Relaxed structures from a DFT study of atomic Br adsorbed on Si-terminated tetragonal WSi2(112) precovered with 6.4 Br per nm²

They can include metastable forms and reference structures, such as a clean host or a free molecule. Learned potentials proposed many of the starting structures, and made any amorphous part.

A slab (Br8Si60W24), relaxed in rev-vdW-DF2 with the first 48 atoms held:
92
Lattice="12.8777 0 0 -3.2607 9.6582 0 0 0 25" pbc="T T F"
Si 3.079 3.092 6
Si 9.518 3.092 6
Si -0.154 6.311 6
Si 6.285 6.311 6
Si 3.051 9.531 6
Si 9.49 9.531 6
Si 5.51 2.3 6.67
Si 11.949 2.3 6.67
Si 2.276 5.519 6.67
Si 8.715 5.519 6.67
Si -0.957 8.739 6.67
Si 5.482 8.739 6.67
W 1.479 1.485 7.322
W 7.918 1.485 7.322
W 4.685 4.705 7.322
W 11.124 4.705 7.322
W 1.451 7.924 7.322
W 7.89 7.924 7.322
Si 3.887 0.671 7.973
Si 10.326 0.671 7.973
Si 0.654 3.89 7.973
Si 7.093 3.89 7.973
Si 3.86 7.109 7.973
Si 10.299 7.109 7.973
Si 3.085 3.098 8.643
Si 9.524 3.098 8.643
Si -0.148 6.317 8.643
Si 6.29 6.317 8.643
Si 3.057 9.537 8.643
Si 9.496 9.537 8.643
W 5.493 2.283 9.294
W 11.932 2.283 9.294
W 2.26 5.503 9.294
W 8.699 5.503 9.294
W -0.973 8.722 9.294
W 5.465 8.722 9.294
Si 1.462 1.468 9.946
Si 7.901 1.468 9.946
Si 4.668 4.688 9.946
Si 11.107 4.688 9.946
Si 1.435 7.907 9.946
Si 7.874 7.907 9.946
Si 3.893 0.676 10.616
Si 10.332 0.676 10.616
Si 0.66 3.896 10.616
Si 7.099 3.896 10.616
Si 3.866 7.115 10.616
Si 10.304 7.115 10.616
W 3.084 3.077 11.277
W 9.504 3.091 11.271
W -0.139 6.321 11.264
W 6.288 6.299 11.267
W 3.04 9.541 11.259
W 9.504 9.533 11.253
Si 5.436 2.345 11.899
Si 11.967 2.292 11.867
Si 2.295 5.521 11.891
Si 8.702 5.504 11.878
Si -0.961 8.735 11.883
Si 5.448 8.737 11.907
Si 8.052 1.419 12.616
Si 1.464 7.944 12.629
Si 1.459 1.443 12.757
Si 4.683 4.691 12.829
Si 11.107 4.677 12.78
Si 7.883 7.89 12.763
W 10.397 0.682 13.142
W 0.654 3.909 13.118
W 10.314 7.109 13.118
W 7.149 3.949 13.237
W 3.873 7.149 13.186
W 3.9 0.608 13.273
Si 9.567 3.033 13.875
Si 2.956 3.272 13.863
Si -0.149 6.256 13.854
Si 6.282 6.277 13.855
Si 9.494 9.47 13.859
Si 6.209 1.575 14.028
Si 12.064 2.311 14.483
Si 8.982 5.47 14.487
Si 2.274 5.611 14.537
Si -0.921 8.563 14.501
Si 5.847 8.595 14.511
Si 2.722 8.961 14.563
Br 3.34 1.836 15.668
Br 6.574 3.15 15.793
Br 12.062 2.284 16.742
Br 8.983 5.498 16.746
Br -1.218 8.462 16.747
Br 2.276 5.287 16.781
Br 6.076 8.545 16.756
Br 2.435 8.965 16.809

A slab (Br8Si60W24), relaxed in rev-vdW-DF2 with the first 48 atoms held:
92
Lattice="12.8777 0 0 -3.2607 9.6582 0 0 0 25" pbc="T T F"
Si 3.079 3.092 6
Si 9.518 3.092 6
Si -0.154 6.311 6
Si 6.285 6.311 6
Si 3.051 9.531 6
Si 9.49 9.531 6
Si 5.51 2.3 6.67
Si 11.949 2.3 6.67
Si 2.276 5.519 6.67
Si 8.715 5.519 6.67
Si -0.957 8.739 6.67
Si 5.482 8.739 6.67
W 1.479 1.485 7.322
W 7.918 1.485 7.322
W 4.685 4.705 7.322
W 11.124 4.705 7.322
W 1.451 7.924 7.322
W 7.89 7.924 7.322
Si 3.887 0.671 7.973
Si 10.326 0.671 7.973
Si 0.654 3.89 7.973
Si 7.093 3.89 7.973
Si 3.86 7.109 7.973
Si 10.299 7.109 7.973
Si 3.085 3.098 8.643
Si 9.524 3.098 8.643
Si -0.148 6.317 8.643
Si 6.29 6.317 8.643
Si 3.057 9.537 8.643
Si 9.496 9.537 8.643
W 5.493 2.283 9.294
W 11.932 2.283 9.294
W 2.26 5.503 9.294
W 8.699 5.503 9.294
W -0.973 8.722 9.294
W 5.465 8.722 9.294
Si 1.462 1.468 9.946
Si 7.901 1.468 9.946
Si 4.668 4.688 9.946
Si 11.107 4.688 9.946
Si 1.435 7.907 9.946
Si 7.874 7.907 9.946
Si 3.893 0.676 10.616
Si 10.332 0.676 10.616
Si 0.66 3.896 10.616
Si 7.099 3.896 10.616
Si 3.866 7.115 10.616
Si 10.304 7.115 10.616
W 9.519 3.089 11.248
W 9.487 9.533 11.246
W 3.064 3.1 11.279
W -0.148 6.295 11.272
W 6.291 6.312 11.256
W 3.053 9.534 11.251
Si 5.529 2.295 11.892
Si 11.896 2.337 11.89
Si 2.267 5.504 11.898
Si 8.684 5.531 11.92
Si -1 8.749 11.903
Si 5.496 8.69 11.905
Si 4.676 4.688 12.616
Si 7.913 7.941 12.578
Si 1.568 1.434 12.682
Si 7.882 1.468 12.741
Si 1.443 7.892 12.748
Si 11.088 4.651 12.797
W 3.938 0.678 13.14
W 10.329 0.662 13.156
W 7.117 3.928 13.169
W 0.695 3.951 13.249
W 3.904 7.13 13.162
W 10.325 7.142 13.171
Si 9.49 2.949 13.897
Si 3.105 3.071 13.881
Si -0.176 6.29 13.85
Si 2.974 9.518 13.857
Si -0.337 1.561 14.079
Si 5.897 5.916 14.319
Si 5.504 2.424 14.542
Si 9.098 5.287 14.506
Si 2.323 5.703 14.533
Si -0.679 8.642 14.503
Si 9.047 8.889 14.531
Si 5.294 9.033 14.495
Br -0.006 3.141 15.796
Br 5.934 5.895 16.582
Br 9.518 5.044 16.724
Br -0.557 8.638 16.749
Br 8.645 8.806 16.748
Br 4.993 9.402 16.705
Br 5.342 2.209 16.783
Br 2.16 5.723 16.783

A slab (Br8Si60W24), relaxed in rev-vdW-DF2 with the first 48 atoms held:
92
Lattice="12.8777 0 0 -3.2607 9.6582 0 0 0 25" pbc="T T F"
Si 3.079 3.092 6
Si 9.518 3.092 6
Si -0.154 6.311 6
Si 6.285 6.311 6
Si 3.051 9.531 6
Si 9.49 9.531 6
Si 5.51 2.3 6.67
Si 11.949 2.3 6.67
Si 2.276 5.519 6.67
Si 8.715 5.519 6.67
Si -0.957 8.739 6.67
Si 5.482 8.739 6.67
W 1.479 1.485 7.322
W 7.918 1.485 7.322
W 4.685 4.705 7.322
W 11.124 4.705 7.322
W 1.451 7.924 7.322
W 7.89 7.924 7.322
Si 3.887 0.671 7.973
Si 10.326 0.671 7.973
Si 0.654 3.89 7.973
Si 7.093 3.89 7.973
Si 3.86 7.109 7.973
Si 10.299 7.109 7.973
Si 3.085 3.098 8.643
Si 9.524 3.098 8.643
Si -0.148 6.317 8.643
Si 6.29 6.317 8.643
Si 3.057 9.537 8.643
Si 9.496 9.537 8.643
W 5.493 2.283 9.294
W 11.932 2.283 9.294
W 2.26 5.503 9.294
W 8.699 5.503 9.294
W -0.973 8.722 9.294
W 5.465 8.722 9.294
Si 1.462 1.468 9.946
Si 7.901 1.468 9.946
Si 4.668 4.688 9.946
Si 11.107 4.688 9.946
Si 1.435 7.907 9.946
Si 7.874 7.907 9.946
Si 3.893 0.676 10.616
Si 10.332 0.676 10.616
Si 0.66 3.896 10.616
Si 7.099 3.896 10.616
Si 3.866 7.115 10.616
Si 10.304 7.115 10.616
W -0.162 6.319 11.239
W 3.08 3.069 11.282
W 9.538 3.086 11.319
W 6.286 6.319 11.255
W 3.039 9.541 11.275
W 9.498 9.534 11.28
Si 5.504 2.284 11.879
Si 2.232 5.537 11.903
Si 8.712 5.527 11.883
Si 5.493 8.746 11.869
Si -0.998 8.751 11.882
Si 11.941 2.288 12.003
Si 1.536 1.427 12.64
Si 4.649 4.684 12.732
Si 11.185 4.749 12.674
Si 1.523 7.864 12.666
Si 7.86 7.909 12.7
Si 7.904 1.47 12.789
W 7.059 3.926 13.115
W 3.902 7.127 13.135
W 10.334 0.609 13.169
W 3.956 0.713 13.25
W 0.721 3.918 13.175
W 10.286 7.138 13.169
Si 9.364 3.491 13.846
Si 6.228 6.256 13.847
Si 3.102 3.062 13.864
Si 9.432 9.444 13.93
Si 3.095 9.481 13.866
Si -0.391 8.033 14.1
Si 5.744 2.296 14.496
Si 2.659 5.381 14.512
Si -0.437 5.721 14.55
Si 5.55 8.679 14.485
Si 8.535 5.835 14.55
Si 0.24 2.045 14.708
Br 10.137 2.045 15.501
Br 0.124 9.526 15.833
Br 5.792 2.289 16.757
Br 2.825 5.323 16.763
Br -0.914 5.553 16.752
Br 8.293 5.715 16.797
Br 5.473 8.621 16.75
Br 0.585 1.874 16.934

A slab (Br8Si60W24), relaxed in rev-vdW-DF2 with the first 48 atoms held:
92
Lattice="12.8777 0 0 -3.2607 9.6582 0 0 0 25" pbc="T T F"
Si 3.079 3.092 6
Si 9.518 3.092 6
Si -0.154 6.311 6
Si 6.285 6.311 6
Si 3.051 9.531 6
Si 9.49 9.531 6
Si 5.51 2.3 6.67
Si 11.949 2.3 6.67
Si 2.276 5.519 6.67
Si 8.715 5.519 6.67
Si -0.957 8.739 6.67
Si 5.482 8.739 6.67
W 1.479 1.485 7.322
W 7.918 1.485 7.322
W 4.685 4.705 7.322
W 11.124 4.705 7.322
W 1.451 7.924 7.322
W 7.89 7.924 7.322
Si 3.887 0.671 7.973
Si 10.326 0.671 7.973
Si 0.654 3.89 7.973
Si 7.093 3.89 7.973
Si 3.86 7.109 7.973
Si 10.299 7.109 7.973
Si 3.085 3.098 8.643
Si 9.524 3.098 8.643
Si -0.148 6.317 8.643
Si 6.29 6.317 8.643
Si 3.057 9.537 8.643
Si 9.496 9.537 8.643
W 5.493 2.283 9.294
W 11.932 2.283 9.294
W 2.26 5.503 9.294
W 8.699 5.503 9.294
W -0.973 8.722 9.294
W 5.465 8.722 9.294
Si 1.462 1.468 9.946
Si 7.901 1.468 9.946
Si 4.668 4.688 9.946
Si 11.107 4.688 9.946
Si 1.435 7.907 9.946
Si 7.874 7.907 9.946
Si 3.893 0.676 10.616
Si 10.332 0.676 10.616
Si 0.66 3.896 10.616
Si 7.099 3.896 10.616
Si 3.866 7.115 10.616
Si 10.304 7.115 10.616
W -0.161 6.313 11.23
W 3.074 3.09 11.263
W 9.533 3.088 11.319
W 6.285 6.322 11.253
W 3.058 9.54 11.258
W 9.497 9.535 11.278
Si 5.519 2.292 11.874
Si 2.24 5.541 11.881
Si 8.716 5.54 11.891
Si -0.959 8.712 11.899
Si 5.477 8.749 11.874
Si 11.932 2.295 12.007
Si 1.537 1.433 12.615
Si 11.195 4.762 12.713
Si 7.855 7.913 12.719
Si 7.887 1.48 12.802
Si 4.627 4.684 12.755
Si 1.419 7.861 12.773
W 3.937 0.677 13.131
W 7.051 3.934 13.123
W 3.871 7.129 13.134
W 10.319 0.61 13.171
W 0.736 3.927 13.158
W 10.305 7.172 13.177
Si 9.36 3.504 13.85
Si 6.211 6.27 13.845
Si 3.079 3.026 13.87
Si 3.019 9.486 13.852
Si 9.431 9.491 13.917
Si -0.359 5.977 14.383
Si -0.585 8.483 14.449
Si 5.529 2.405 14.493
Si 2.446 5.513 14.491
Si 5.49 8.707 14.485
Si 8.536 5.859 14.563
Si 0.275 2.081 14.73
Br 10.173 2.049 15.481
Br -0.97 5.39 16.514
Br 5.602 2.316 16.744
Br 2.738 5.384 16.723
Br 5.405 8.667 16.746
Br -0.284 8.832 16.663
Br 8.258 5.766 16.805
Br 0.663 1.929 16.932

A slab (Br9Si60W24), relaxed in rev-vdW-DF2 with the first 48 atoms held:
93
Lattice="12.8777 0 0 -3.2607 9.6582 0 0 0 25" pbc="T T F"
Si 3.079 3.092 6
Si 9.518 3.092 6
Si -0.154 6.311 6
Si 6.285 6.311 6
Si 3.051 9.531 6
Si 9.49 9.531 6
Si 5.51 2.3 6.67
Si 11.949 2.3 6.67
Si 2.276 5.519 6.67
Si 8.715 5.519 6.67
Si -0.957 8.739 6.67
Si 5.482 8.739 6.67
W 1.479 1.485 7.322
W 7.918 1.485 7.322
W 4.685 4.705 7.322
W 11.124 4.705 7.322
W 1.451 7.924 7.322
W 7.89 7.924 7.322
Si 3.887 0.671 7.973
Si 10.326 0.671 7.973
Si 0.654 3.89 7.973
Si 7.093 3.89 7.973
Si 3.86 7.109 7.973
Si 10.299 7.109 7.973
Si 3.085 3.098 8.643
Si 9.524 3.098 8.643
Si -0.148 6.317 8.643
Si 6.29 6.317 8.643
Si 3.057 9.537 8.643
Si 9.496 9.537 8.643
W 5.493 2.283 9.294
W 11.932 2.283 9.294
W 2.26 5.503 9.294
W 8.699 5.503 9.294
W -0.973 8.722 9.294
W 5.465 8.722 9.294
Si 1.462 1.468 9.946
Si 7.901 1.468 9.946
Si 4.668 4.688 9.946
Si 11.107 4.688 9.946
Si 1.435 7.907 9.946
Si 7.874 7.907 9.946
Si 3.893 0.676 10.616
Si 10.332 0.676 10.616
Si 0.66 3.896 10.616
Si 7.099 3.896 10.616
Si 3.866 7.115 10.616
Si 10.304 7.115 10.616
W 3.087 3.075 11.289
W 9.511 3.081 11.267
W -0.149 6.316 11.259
W 6.281 6.304 11.294
W 3.035 9.535 11.251
W 9.493 9.533 11.258
Si 5.438 2.348 11.903
Si 11.961 2.28 11.872
Si 2.289 5.508 11.895
Si 8.707 5.51 11.876
Si -0.96 8.737 11.874
Si 5.441 8.703 12.088
Si 8.067 1.403 12.585
Si 1.443 7.937 12.607
Si 1.466 1.453 12.745
Si 11.116 4.682 12.733
Si 7.901 7.95 12.708
Si 4.712 4.696 12.851
W 0.643 3.907 13.112
W 10.322 7.109 13.114
W 10.437 0.726 13.199
W 7.166 3.916 13.214
W 3.798 7.127 13.23
W 3.897 0.606 13.257
Si 9.578 3.061 13.84
Si 6.496 6.242 13.84
Si -0.184 6.261 13.845
Si 9.53 9.472 13.846
Si 2.954 3.333 13.866
Si 6.238 1.567 14.012
Si -0.763 2.324 14.488
Si 9.107 5.378 14.489
Si -0.937 8.603 14.494
Si 2.644 8.989 14.529
Si 2.139 5.657 14.56
Si 5.175 7.542 15.234
Br 3.367 1.874 15.64
Br 6.309 9.588 15.626
Br 6.633 3.126 15.794
Br 9.105 5.435 16.748
Br -1.189 8.484 16.746
Br 12.092 2.274 16.752
Br 1.918 5.301 16.789
Br 2.475 9.022 16.813
Br 5.348 6.659 17.278

A slab (Br9Si60W24), relaxed in rev-vdW-DF2 with the first 48 atoms held:
93
Lattice="12.8777 0 0 -3.2607 9.6582 0 0 0 25" pbc="T T F"
Si 3.079 3.092 6
Si 9.518 3.092 6
Si -0.154 6.311 6
Si 6.285 6.311 6
Si 3.051 9.531 6
Si 9.49 9.531 6
Si 5.51 2.3 6.67
Si 11.949 2.3 6.67
Si 2.276 5.519 6.67
Si 8.715 5.519 6.67
Si -0.957 8.739 6.67
Si 5.482 8.739 6.67
W 1.479 1.485 7.322
W 7.918 1.485 7.322
W 4.685 4.705 7.322
W 11.124 4.705 7.322
W 1.451 7.924 7.322
W 7.89 7.924 7.322
Si 3.887 0.671 7.973
Si 10.326 0.671 7.973
Si 0.654 3.89 7.973
Si 7.093 3.89 7.973
Si 3.86 7.109 7.973
Si 10.299 7.109 7.973
Si 3.085 3.098 8.643
Si 9.524 3.098 8.643
Si -0.148 6.317 8.643
Si 6.29 6.317 8.643
Si 3.057 9.537 8.643
Si 9.496 9.537 8.643
W 5.493 2.283 9.294
W 11.932 2.283 9.294
W 2.26 5.503 9.294
W 8.699 5.503 9.294
W -0.973 8.722 9.294
W 5.465 8.722 9.294
Si 1.462 1.468 9.946
Si 7.901 1.468 9.946
Si 4.668 4.688 9.946
Si 11.107 4.688 9.946
Si 1.435 7.907 9.946
Si 7.874 7.907 9.946
Si 3.893 0.676 10.616
Si 10.332 0.676 10.616
Si 0.66 3.896 10.616
Si 7.099 3.896 10.616
Si 3.866 7.115 10.616
Si 10.304 7.115 10.616
W 3.091 3.086 11.284
W 9.512 3.081 11.274
W -0.155 6.328 11.251
W 6.263 6.31 11.267
W 3.054 9.511 11.255
W 9.478 9.543 11.267
Si 11.942 2.286 11.872
Si 2.279 5.517 11.877
Si 8.694 5.552 11.877
Si -0.971 8.741 11.883
Si 5.526 8.668 11.895
Si 5.466 2.26 12.091
Si 7.848 1.608 12.579
Si 1.445 7.929 12.616
Si 4.7 4.702 12.705
Si 11.1 4.704 12.739
Si 1.461 1.492 12.767
Si 7.855 7.93 12.859
W 0.635 3.914 13.102
W 10.315 7.132 13.124
W 3.878 0.623 13.232
W 10.396 0.729 13.229
W 7.16 3.961 13.18
W 3.796 7.12 13.275
Si 9.533 3.121 13.845
Si 2.959 3.292 13.837
Si -0.262 6.329 13.832
Si 9.486 9.525 13.843
Si 6.441 6.257 13.88
Si 4.748 9.449 14.019
Si 11.972 2.494 14.481
Si 8.904 5.535 14.5
Si 1.95 5.727 14.503
Si -1.064 8.849 14.534
Si 2.495 9.139 14.531
Si 4.338 2 15.214
Br 6.421 3.066 15.594
Br 4.97 6.522 15.694
Br 9.612 0.106 15.779
Br 12.035 2.451 16.741
Br 1.81 5.469 16.747
Br 8.81 5.518 16.767
Br -1.296 8.515 16.762
Br 2.542 9.004 16.817
Br 3.49 2.173 17.266

A slab (Br8Si60W24), relaxed in rev-vdW-DF2 with the first 48 atoms held:
92
Lattice="12.8777 0 0 -3.2607 9.6582 0 0 0 25" pbc="T T F"
Si 3.079 3.092 6
Si 9.518 3.092 6
Si -0.154 6.311 6
Si 6.285 6.311 6
Si 3.051 9.531 6
Si 9.49 9.531 6
Si 5.51 2.3 6.67
Si 11.949 2.3 6.67
Si 2.276 5.519 6.67
Si 8.715 5.519 6.67
Si -0.957 8.739 6.67
Si 5.482 8.739 6.67
W 1.479 1.485 7.322
W 7.918 1.485 7.322
W 4.685 4.705 7.322
W 11.124 4.705 7.322
W 1.451 7.924 7.322
W 7.89 7.924 7.322
Si 3.887 0.671 7.973
Si 10.326 0.671 7.973
Si 0.654 3.89 7.973
Si 7.093 3.89 7.973
Si 3.86 7.109 7.973
Si 10.299 7.109 7.973
Si 3.085 3.098 8.643
Si 9.524 3.098 8.643
Si -0.148 6.317 8.643
Si 6.29 6.317 8.643
Si 3.057 9.537 8.643
Si 9.496 9.537 8.643
W 5.493 2.283 9.294
W 11.932 2.283 9.294
W 2.26 5.503 9.294
W 8.699 5.503 9.294
W -0.973 8.722 9.294
W 5.465 8.722 9.294
Si 1.462 1.468 9.946
Si 7.901 1.468 9.946
Si 4.668 4.688 9.946
Si 11.107 4.688 9.946
Si 1.435 7.907 9.946
Si 7.874 7.907 9.946
Si 3.893 0.676 10.616
Si 10.332 0.676 10.616
Si 0.66 3.896 10.616
Si 7.099 3.896 10.616
Si 3.866 7.115 10.616
Si 10.304 7.115 10.616
W 3.034 9.539 11.245
W 3.089 3.07 11.291
W 9.508 3.087 11.267
W -0.148 6.316 11.263
W 6.281 6.3 11.278
W 9.496 9.533 11.257
Si 5.446 2.343 11.904
Si 11.962 2.278 11.874
Si 2.292 5.511 11.894
Si 8.696 5.522 11.876
Si -0.956 8.736 11.877
Si 5.446 8.711 12.069
Si 8.062 1.413 12.598
Si 1.454 7.941 12.625
Si 1.467 1.452 12.746
Si 11.107 4.687 12.746
Si 4.715 4.696 12.815
Si 7.886 7.924 12.759
W 0.642 3.908 13.11
W 10.326 7.109 13.116
W 10.432 0.725 13.198
W 7.155 3.942 13.215
W 3.829 7.101 13.192
W 3.907 0.605 13.257
Si 9.567 3.076 13.845
Si -0.176 6.26 13.85
Si 9.516 9.472 13.846
Si 2.944 3.319 13.852
Si 6.365 6.307 13.875
Si 6.235 1.588 14.028
Si 12.053 2.376 14.493
Si 9.009 5.442 14.479
Si 2.168 5.641 14.543
Si -0.932 8.605 14.49
Si 2.734 8.984 14.514
Si 5.003 7.35 15.541
Br 3.382 1.878 15.632
Br 6.276 9.547 15.558
Br 6.602 3.17 15.795
Br 9.021 5.514 16.737
Br -1.172 8.491 16.743
Br 12.076 2.345 16.75
Br 2.13 5.305 16.79
Br 2.508 9.025 16.809
